We ran DFT-PBEsol on the Cr-doped Σ3(110) twist grain boundary in bcc molybdenum (Γ = 1/0.84 atoms/nm²) (remark: only its sign in r2SCAN was checked against measurements) and found that its Rice-Wang ΔW_sep per solute, most favorable free-surface site on either side of the fracture (< 0 embrittling) is 0.23 eV.

We ran r2SCAN+rVV10 on the band of the Si-O stretch of OH bonded to Si (4 modes per cell) at the reacting site before the step O-H* + Hf(NMe2)4 → O-Hf(NMe2)3* + HNMe2 on (0001) face of beta-Si3N4 carrying 6.0 OH sites and 6.0 NH sites per nm² (lateral cell size 1.5 nm²) (remark: not checked against measurements) and found that its surface-normal component of the infrared intensity per cell is 200 km/mol.

We ran DD-PBE0 on HSE06 geometries on a vacancy–H defect pair (V(O)–H(i)) in tetragonal ZrSiO4 (I41/amd) (charge -2, spin 1/2, about C1 symmetry, nucleus: Zr with 1 H at 1.87 Å and 6 O at 2.23 to 2.66 Å, with the most spin) and found that its ∫(ρ↑ − ρ↓) dV over the atom's Voronoi cell is 0.406 electrons.

We ran harmonic transition-state theory on r2SCAN+rVV10//rev-vdW-DF2 on the reaction SiCl* → Cl* + Si* on Ru/Si-terminated CsCl-type RuSi(110) precovered with 14.4 Si per nm² (simulation cell of 0.97 nm² in the surface plane) (remark: the same calculation in rev-vdW-DF2 missed its lab check on clean surfaces' barriers; the surface itself rearranges; an adsorbed state may be short-lived; the barrier may be too high, as the path starts above the reactants' lowest state; the saddle has no imaginary mode on a rigid slab) and found that its log10 k_fwd (s⁻¹) at 200 °C is -0.8, its log10 k_fwd (s⁻¹) at 300 °C is 1.6, its log10 k_fwd (s⁻¹) at 400 °C is 3.3 and its log10 of the site-normalized backward rate constant in s⁻¹ at unit coverages, 300 °C is 3.4.

When Ni(PF3)4 adsorbed on (110)-oriented, Al/Ni-terminated NiAl after prior adsorption of 4.9 C2H5 per nm² (simulation cell of 1.64 nm² in the surface plane) is calculated with RPBE//rev-vdW-DF2 (remark: the same calculation in rev-vdW-DF2 missed its lab check on clean surfaces), the adsorption energy E_ads (negative = bound) is 0.28 eV and the coverage-induced change in adsorption energy from the clean surface (positive if weaker) is 0.09 eV.

When a surface As atom (bonded to H and 3 In; 0.4 Å below the adsorbate-free surface's top heavy atom) beside the adsorbed product of the step NH3 → NH2* + H* (NH3 dissociates at a bond to H) on bare InAs(110) (coverage 0.64 per nm²) is calculated with r2SCAN+rVV10 (remark: the product may have lower forms), the length of the As–H bond is 1.51 Å, the shortest As-In bond distance is 2.62 Å and the distance from As to its farthest bonded In neighbor is 2.77 Å.

When the reaction RhCl3* → RhCl2* + Cl* on Al/Rh-terminated RhAl(110) precovered with 4.9 C2H5 per nm² (1.01 nm² cell) is calculated with r2SCAN+rVV10//rev-vdW-DF2 (remark: the same calculation in rev-vdW-DF2 missed its lab check on clean surfaces' barriers; the layer rearranges into a higher form than its reference, and a lower one may exist; further bonds break past the saddle), the forward barrier Ea,fwd, referenced to the adsorbed reactant is 0.14 eV, the apparent activation energy relative to the gas-phase reactant is -3.43 eV and the coverage-induced shift of the transition-state energy from its clean-surface value, both relative to the gas phase is 1.31 eV.

When an ordered monolayer of the amine C10H6F17N (R-NH2 → RNH2*, R = 1H,1H,2H,2H-perfluorodecyl) on bare β-Ga2O3(010) is calculated with rev-vdW-DF2 (remark: not checked against measurements; the uncoated surface has a lower, rebuilt form; a small difference, which magnifies errors), the incremental reaction energy per added molecule (1.46 → 2.91 nm⁻², negative if exothermic) is -2.1 eV.

We ran RPBE on Mo diffusion along the (21-31) twin boundary in hcp Ru (remark: the same calculation in r2SCAN missed its lab check) and found that its Q along [-12-1-3] (formation + migration) is 2.79 eV, its activation energy including any defect formation (in the plane, perpendicular to [-12-1-3]) is 3.12 eV, its activation energy in the easiest direction minus the bulk value is -2.11 eV and its difference between grain-boundary and bulk activation energies plus segregation energy (lowest-barrier direction) is -2.38 eV.

We ran optB88-vdW//rev-vdW-DF2 on SiH3SiHSiH3/Mo3Si(110) (Si termination, N(CH3)2 precoverage 3.7 nm⁻²) (simulation cell of 1.35 nm² in the surface plane) (remark: the same calculation in rev-vdW-DF2 missed its lab check on clean surfaces; the layer rearranges into a higher form than its reference, and a lower one may exist; an adsorbate has partly split; the search may have missed a lower arrangement of the layer) and found that its formation energy with SiH4(g) and H2(g) as reference states is -1.65 eV and its coverage-induced change in adsorption energy from the clean surface (positive if weaker) is 0.18 eV.

We ran LAK on r2SCAN geometries on Zr-doped InAs (F-43m, 5.6×10²⁰ cm⁻³, 3.12% of In sites substituted) (periodic array of neutral dopants, at the undoped r2SCAN+rVV10 lattice, site symmetry 222, no spin-orbit coupling) (remark: not checked against measurements; another form is close in energy, and other methods may prefer it; dopant states pin the Fermi level, so the carrier count is an estimate) and found that its EV(doped) − EV(undoped) with the host cores aligned is -0.095 eV, its band-unfolding weight of the VBM state is 93 %, its zirconium character of the valence band edge is 2.2 %, its exchange splitting of the valence band maximum (minority minus majority spin) is 0.006 eV, its CBM energy of the doped crystal relative to the pristine CBM, after alignment at the host cores is 0.079 eV and its band-unfolding weight of the CBM state is 95 %.

When C on O's site next to Sr on Hf's site in HfZrO4 (Pc) (polar orthorhombic phase, Hf and Zr in alternate (001) planes, charge 0, on the O site with 2 Zr at 2.04 to 2.16 Å and 1 Hf at 2.13 Å) is calculated with DFT (r2SCAN) (remark: such values missed their lab check, which had only other elements), the initial-state Zr 3d core-level binding energy shift relative to the pristine crystal for an atom 2.4 Å from the defect center is -0.95 eV and the initial-state Zr 3d core-level binding energy shift relative to the pristine crystal for an atom 2.5 Å from the defect center is -0.45 eV.

We ran r2SCAN ΔSCF on Si on Hf's site next to interstitial Cu in monoclinic HfO2 (P21/c) (charge +3, atom: O with 1 Cu at 1.82 Å, 1 Si at 1.86 Å and 2 Hf at 2.43 to 2.52 Å, 1.8 Å from the defect) (remark: such values missed their lab check) and found that its initial-state contribution to the O 1s core-level shift relative to the same site in the perfect crystal is 2.37 eV.

We ran DFT (r2SCAN) on an O atom (bonded to 3 In and 1 Ga; 3.82 Å from the defect) at interstitial H (charge +1; as a hydroxyl; nearest metals Ga at 2.5 Å, In at 2.5 Å, Ga at 2.7 Å, In at 2.7 Å and Ga at 3.0 Å) in amorphous indium gallium oxide with an atomic In:Ga ratio of 3:1 (remark: such values missed their lab check; a learned potential made the glass; includes a lasting rearrangement of the glass) and found that its oxygen-17 quadrupolar coupling C_Q is -2.98 MHz and its asymmetry parameter η of the electric field gradient tensor is 0.10.

We ran RPBE//rev-vdW-DF2 on the reaction Al(CH3)3* → Al(CH3)2* + CH3* on Al/Co-terminated CoAl(110) precovered with 6.6 CH3 per nm² (0.91 nm² cell) (remark: the layer rearranges into a higher form than its reference, and a lower one may exist; only an estimate, as no saddle converged; it binds differently on the clean surface; DFT didn't follow the whole path; the clean surface's value is doubtful) and found that its coverage-induced shift of the transition-state energy from its clean-surface value, both relative to the gas phase is 3.29 eV.

When the gas-phase abstraction Co(EtCp)2 + H → Co(cyclo[C(CH2CH2)CHCHCHCH])(EtCp) + H2 is calculated with ωB97X-D3(BJ) (remark: a species has a lower, rearranged form), the net atomic charge of Co in the first product by Hirshfeld partitioning is 0.11 e.

When a polar-face SiO2/4H-SiC structure with one Si atom near the interface replaced by C (5.2 Å into the amorphous SiO2 from interface 2, the C face, (000-1), of 4H-SiC against SiO2, at a site bonded to 4 O, Fermi level at the VBM of 4H-SiC, against graphite and Si) is calculated with DFT (r2SCAN) (remark: one site in one model; not checked against measurements), the formation energy for a defect charge of +1 is 8.32 eV, the formation energy for a defect charge of 0 is 7.80 eV and the formation energy for a defect charge of -1 is 12.40 eV.

When 2H-MoTe2 (P63/mmc) with Re on 2% of the Mo sites (2.6×10²⁰ cm⁻³) (bulk layered crystal, periodic array of neutral dopants, at the undoped r2SCAN+rVV10 lattice, site symmetry mm2, no spin-orbit coupling) is calculated with r2SCAN on r2SCAN+rVV10 geometries (remark: not checked against measurements), the calculated host Eg without dopants is 0.879 eV.

When gaseous BMeCl (name: chloro(methyl)boron) is calculated with binary-encounter-Bethe (BEB) theory on G0W0 levels//ωB97X-D3(BJ) (remark: not checked against measurements), the electron energy at the ionization cross section maximum is 68 eV.

We ran DFT (r2SCAN) on F diffusion along the Σ3 (112)[1-10] symmetric tilt grain boundary in fcc Rh (remark: this method missed its lab check) and found that its E_seg relative to the most stable bulk Rh site (negative = bound) is -1.04 eV.

We ran DFT (r2SCAN) on an O atom (bonded to 2 In and 1 Zn; 3.39 Å from the defect) at an O vacancy (charge 0; the missing O was bonded to 2 In, 1 Ga and 1 Zn; nearest metals In at 1.4 Å, Ga at 1.7 Å, In at 2.5 Å, Zn at 2.6 Å and In at 3.5 Å) in amorphous oxide with a metal composition of In:Ga:Zn = 10:1:1 (remark: such values missed their lab check; a learned potential made the glass) and found that its oxygen-17 quadrupolar coupling C_Q is -5.54 MHz and its asymmetry parameter η of the electric field gradient tensor is 0.47.

We ran DFT (r2SCAN) on the Br interstitial (Br(i)) in tetragonal Ru2Al3 (I4/mmm) (preferred site, Br with 2 Al and 4 Ru as neighbors, host Al displaced from regular lattice positions) (remark: rough, from a coarse k-mesh) and found that its V_rel is 29.1 Å^3.

When the reaction cyclo[C(O)CCH2CH2CHCCH2CH2]* → cyclo[C(O)CCHCH2CHCCH2CH2]* + H* on Pt(111) is calculated with rev-vdW-DF2 (remark: this method missed its lab check), the forward barrier Ea,fwd, referenced to the adsorbed reactant is 0.46 eV.

When the reaction O-H* + AlMe3 → O-AlMe2* + CH4 (first ligand exchange) on hydroxyl-terminated hexagonal La2O3(0001) with a surface OH density of 10.0 nm⁻² (1.20 nm² slab cell) is calculated with r2SCAN+rVV10 (remark: not checked against measurements), the adsorption energy prior to reaction, negative for binding is -2.32 eV.

We ran optB88-vdW on rev-vdW-DF2 geometries on an ordered monolayer of the carboxylic acid C11H5F17O2 (R-COOH → RCOO* + ½ H2, R = 1H,1H,2H,2H-perfluorodecyl) on clean cobalt (0001) surface (1-molecule cell, 3.17 molecules/nm²) (remark: not checked against measurements) and found that its average reaction energy per adsorbate (uncoated surface and gas as reference, negative = favourable) is -2.21 eV.

We ran r2SCAN+rVV10 on one CO molecule in GeS2 glass (at the bottleneck in one periodic cell, closest contact 2.79 Å between C of the gas and S of the glass, opening centred 2.21 Å from the nearest atom of the undisturbed structure) (remark: a learned potential made the glass) and found that its hop length is 2.7 Å, its largest shift in position of a glass atom from before to after the hop is 0.4 Å, its activation energy for that single hop out of the shallower well (coarser computational settings) is 0.01 eV and its ΔE‡ for that one hop from the deeper to the shallower site (coarser settings) is 0.28 eV.

When an O atom (bonded to 2 Ga and 2 Zn; 3.83 Å from the defect) at an O vacancy (charge +2; the missing O was bonded to 1 Ga and 2 Zn; nearest metals Zn at 1.7 Å, Ga at 2.6 Å, Zn at 3.1 Å, Zn at 3.2 Å and Ga at 3.3 Å) in amorphous Ga-Zn oxide (Ga:Zn = 1:2) is calculated with LAK on r2SCAN geometries (remark: such values missed their lab check; a learned potential made the glass), the oxygen-17 quadrupolar coupling C_Q is -3.75 MHz.

When the reaction CH3CHCH3* → CH3CCH3* + H* on Al-terminated Ni2Al3(10-11) is calculated with rev-vdW-DF2 (remark: this method missed its lab check), the forward barrier Ea,fwd, referenced to the adsorbed reactant is 1.39 eV.

When an In atom (bonded to 6 O at 2.06 to 2.43 Å; 2.4 Å from the defect's centre; 5.3 Å into the amorphous InGa3Zn2O8 from the other interface) at an O vacancy (charge +2; 6.5 Å into the amorphous InGa3Zn2O8 from the interface) in a stack of amorphous Al2O3 on an amorphous InGa3Zn2O8 substrate is calculated with HSE06 ΔSCF (remark: atoms' shifts narrowly missed their lab check; one small model of the interface; includes a wider rearrangement of the stack; atoms move off their sites), the In 3d XPS peak shift toward higher binding energy from the average position inside the amorphous InGa3Zn2O8 before the defect is introduced is 0.59 eV.

When W in place of Hf at the 180° domain wall on (100) in polar orthorhombic (Pca21) HfO2 (with the tetragonal pattern kept and the polar layers in register, charge +2, defect at (0, 0, 0) of the non-polar parent's cell, one defect per 51 Å² of wall) is calculated with HSE06 on r2SCAN+rVV10 geometries (remark: not checked against measurements; uncorrected for its images' field, which can attract the wall), the absolute energy difference between the two domains is 0.009 eV.

We ran DFT (r2SCAN) on a Ga atom (neighbours O at 1.79, 1.85, 1.86 and 1.90 Å; nearest metal In at 2.99 Å; 2.53 Å from the defect) at interstitial H (charge +1; as a hydroxyl; nearest metals Ga at 2.5 Å, In at 2.7 Å, Zn at 2.7 Å, Zn at 2.7 Å and Zn at 2.9 Å) in amorphous In-Ga-Zn oxide (In:Ga:Zn = 1:1:2) (remark: not checked against measurements; a learned potential made the glass; without the cell's charged background, about 0.2 eV higher per unit of positive charge; with the core hole its sign may differ) and found that its ΔEB(Ga 1s, initial state) with respect to the pristine-film Ga average is 0.41 eV and its initial-state gallium 1s core-electron binding energy minus that of the same atom without the defect is 0.41 eV.

When gaseous GaBr3(SMe2) (name: tribromo(dimethyl sulfide)gallium) is calculated with G0W0@ωB97X-D3(BJ)//ωB97X-D3(BJ) (remark: not checked against measurements), the binding energy of occupied level 8, counted from the highest, with levels of like energy grouped is 14.9 eV, the binding energy of occupied level 9, counted from the highest, with levels of like energy grouped is 15.6 eV, the binding energy of occupied level 10, counted from the highest, with levels of like energy grouped is 16.0 eV, the binding energy of occupied level 11, counted from the highest, with levels of like energy grouped is 16.6 eV, the binding energy of occupied level 12, counted from the highest, with levels of like energy grouped is 16.8 eV and the binding energy of occupied level 13, counted from the highest, with levels of like energy grouped is 21.1 eV.